formula	space group	system	theory	remark	displacement threshold energy E$_d$ for creating a stable defect of any kind [eV]	minimum recoil energy to create a vacancy–interstitial pair of either the recoiling atom or another atom [eV]
Si2N2O	-	recoiling O atom, sinoite structure, axes c < b < a, bonded to 2 Si, 200-atom cell at 0 K, kicked about 3° off [0-10], 100° from pointing at a bonded neighbour	r²SCAN molecular dynamics	this method missed its lab check in oxides	12.5	12.5
Si$_3$N$_4$	-	N recoil, β-Si3N4 structure, off the threefold axes, bonded to 3 Si, 182-atom cell at 0 K, kicked along [-0.03 -0.1 0.13 1], 60° from pointing at a bonded neighbour, on a line that passes 0.3 Å from the Si atom 3.4 Å ahead	r²SCAN molecular dynamics	not checked against measurements	53.8	53.8
HfO$_2$	-	O recoil, monoclinic baddeleyite structure, axes a < b < c, β = 99°, bonded to 4 Hf, 192-atom cell at 0 K, kicked about 3° off [-100], 43° from pointing at a bonded neighbour, on a line that passes 1.2 Å from the O atom 2.2 Å ahead	r²SCAN molecular dynamics	this method missed its lab check in oxides; may be off, as a trajectory didn't conserve energy well	19.7	19.7
Ge	Fd$\bar{3}$m	Ge recoil, bonded to 4 Ge, 144-atom cell at 0 K, kicked about 3° off [-1-1-1], 69° from pointing at a bonded neighbour, on a line that passes 2.1 Å from the Ge atom 4.2 Å ahead	r²SCAN molecular dynamics	not checked against measurements	9.52	9.52